Calculated properties

* Rh2WMg in P4/mmm, No. 123, (110) surface, 4.0 Å film: LDA DOS within ~0.2 eV of EF 0.834 states/eV per atom